Co2PAs2Cl (P21); SevenNet-0 (machine-learned potential); wavenumber of the lowest-lying optical phonon at the Brillouin zone centre (negative if imaginary): 81.73 cm^-1
Ag14Fe2O9 (P-3); PBE+U; formation energy from the elements: -0.42 eV/atom
CdSnO2 (P4mm); DFT (r2SCAN); harmonic mean of the directional hole effective masses: 0.857 m0
CuPF4 (R-3m); TPSS; effective mass of electrons: 1.22 m0
ordered Cd0.2Zn0.8S (I-4m2); PBE+D4; effective mass of electrons: 0.16 m0
K2La2SiC3O12 (Pm), +0.75% isotropic strain within the (001) plane; DFT-PBEsol; first-shell C bond distance (max.): 1.307 angstrom; lattice strain perpendicular to the (001) planes: -0.938 %
CoNi3Ge2Si2 (Pm); DFT-PBEsol; density of states within about 0.2 eV of the Fermi energy: 0.300 states/eV per atom
TaGe (P63/mmc), at 4 GPa, starting from the wurtzite structure; DFT-PBEsol; mean atomic volume: 20.8 Å3/atom